We ran DFT-HSE06 on CeMg2Si2-type Pd2BaAs2 (crystal structure from r2SCAN) and found that its average carrier speed at the Fermi level is 9.87 ×10⁵ m/s.
We ran DFT-PBEsol on In3Au3Sr [Pmmn, No. 59] (crystal structure from r²SCAN, cell edges a, b, c in order of increasing length) and found that its average carrier speed at the Fermi level is 7.94 ×10⁵ m/s.
We ran DFT-r2SCAN on YCuAs2 [P4/nmm] (r2SCAN structure) and found that its average carrier speed at the Fermi level is 11.8 ×10⁵ m/s.
We ran DFT-PBEsol on Ga2Y [P6/mmm, No. 191] (crystal structure from r2SCAN) (remark: the lattice has imaginary phonons at 295 K in one or more functionals) and found that its average carrier speed at the Fermi level is 6.97 ×10⁵ m/s.